First-principles data

SevenNet-l3i5 (machine-learned potential) gives the (010) surface of CdSnGe2O6 (C2/c) (10.0 Å film) a surface energy of 0.30 J/m².

PBEsol predicts that the (10-10) Zr3O surface (R-3c) (4.8 Å thick layer) has a surface energy of 1.95 J/m².